When an added Co atom in a-MgAl<sub>2</sub>O<sub>4</sub> (net charge +2, Fermi energy at midgap, cell average over ground-state sites) is calculated with r²SCAN (remark: not checked against measurements; a learned potential made the glass), the solution energy (against bulk Co) is 1.87 eV and the solution energy (against a free Co atom) is -2.76 eV. We ran optB86b-vdW on r2SCAN geometries on lanthanum substituting for nickel in Ni<sub>2</sub>Si (space group Pnma) (lowest-energy inequivalent site, rich limits bounded by the elemental phases or spontaneous vacancy formation, competing compounds not considered) (remark: not checked against measurements) and found that its solution energy (Ni-rich, La from bulk La) is 3.96 eV and its solution energy (Si-rich, La from bulk La) is 3.15 eV. When the iodine interstitial in Ni<sub>2</sub>Al<sub>3</sub> (space group P-3m1) (ground-state site, kick-out geometry with I on the Al site, I neighbors: 6 Ni and 6 Al, matrix Al shifted off-lattice, I source: HI, by-product: H<sub>2</sub>) is calculated with r²SCAN (remark: not checked against measurements; the lowest interstitial has a host atom off its site, which may take a high barrier to reach; in the undisturbed crystal it would dissolve less, bind to vacancies much more strongly and perhaps move faster), the solution energy (without zero-point energy) is 4.51 eV and the solution energy (with zero-point energy) is 4.53 eV. We ran r²SCAN on calcium substituting for iridium in IrO<sub>2</sub> (space group P4<sub>2</sub>/mnm) (element-rich limits at μ<sub>i</sub> = μ<sub>i</sub>(pure element) or where a vacancy formation energy reaches zero, other compounds neglected) (remark: not checked against measurements) and found that its solution energy (Ir-rich, Ca from bulk Ca) is -3.15 eV and its solution energy (O-rich, Ca from bulk Ca) is -6.00 eV. When one H2O molecule in vitreous LaAlO<sub>3</sub> (most favorable site in one cell, center to nearest glass atom 2.4 Å before insertion, shortest contact after insertion 1.48 Å for H–O) is calculated with PBE0-D3(BJ) on r2SCAN+rVV10 geometries (remark: not checked against measurements; a learned potential made the glass; for the intact gas, which may also react with the glass), the solution energy (from the free gas, negative if bound) is -0.72 eV. We ran RPBE on rescaled r2SCAN geometries on interstitial Ar in WN (space group Pm-3m) (most stable site, Ar takes a site of N and pushes that atom out, Ar next to 4 W and 9 N, host N displaced off the lattice sites, Ar taken from Ar gas) (remark: not checked against measurements; the lowest interstitial has a host atom off its site, which may take a high barrier to reach; in the undisturbed crystal it would dissolve less, bind to vacancies much more strongly and perhaps move faster; the small cell strains the interstitial, raising its energy) and found that its solution energy (without zero-point energy) is 9.64 eV and its solution energy (with zero-point energy from r2SCAN) is 9.69 eV. We ran RPBE on r2SCAN geometries on Fe on Nb's site in NbN (space group P-6m2) (remark: not checked against measurements) and found that its solution energy (against bulk Fe and bulk Nb) is 2.56 eV. When an added Sb atom in a-Ti<sub>35</sub>Al<sub>15</sub>N<sub>50</sub> (largest interstitial voids as initial sites, relaxed, arithmetic mean over sites) is calculated with r²SCAN (remark: not checked against measurements; a learned potential made the glass), the solution energy (against bulk Sb) is 1.71 eV. When osmium substituting for nitrogen in Mo<sub>2</sub>N (space group I4<sub>1</sub>/amd) is calculated with optB86b-vdW on r2SCAN geometries (remark: not checked against measurements; the host's order may not be its lowest; the perfect host can distort, which makes this less sure), the solution energy (against bulk Os and N2) is 7.06 eV. When an added Co atom in a-Al<sub>3</sub>O<sub>3</sub>N (net charge +3, Fermi energy at midgap, cell average over ground-state sites) is calculated with r2SCAN+rVV10 on r2SCAN geometries (remark: not checked against measurements; a learned potential made the glass), the solution energy (against bulk Co) is 3.66 eV and the solution energy (against a free Co atom) is -1.24 eV. When platinum substituting for titanium in TiSi<sub>2</sub> (space group Cmcm) is calculated with RPBE on r2SCAN geometries (remark: not checked against measurements), the solution energy (against bulk Pt and bulk Ti) is 2.40 eV. When an added Hf atom in a-Ti<sub>38</sub>B<sub>25</sub>N<sub>37</sub> (largest interstitial voids as initial sites, relaxed, arithmetic mean over sites) is calculated with PBEsol on r2SCAN geometries (remark: not checked against measurements; a learned potential made the glass), the solution energy (against bulk Hf) is -1.78 eV.